PET-MAD-S 1.6 (machine-learned potential) predicts that monoclinic TaNbCN in Cm (-2.4% uniaxial deformation along [100]) has a ΔE vs. the undeformed cell of 7.726 meV/atom and a σ_uniaxial (tensile > 0) of -9.490 GPa.
PBE+D3(BJ) predicts that trigonal Sn4GeSe10 in P-3m1 (+1.2% uniaxial deformation along [1-100]) has a lattice parameter along the a axis of 3.825 angstrom, a unit cell dimension c of 29.66 angstrom, a crystallographic density Dx of 5.950 g/cm³, a ⟨dNN⟩ of 2.698 angstrom, a shortest Se–neighbor distance in the first coordination shell of 2.626 angstrom and a largest Se–ligand distance in the first coordination shell of 2.730 angstrom.
PET-MAD-S 1.6 (machine-learned potential) gives monoclinic scandium aluminum nitride ScAl2N3 in Cm a formation energy per atom of -1.68 eV/atom.
PBE+U predicts that monoclinic K2Mn2O3F2 in C2/m has a largest local magnetic moment (spin contribution) of 3.980 μB.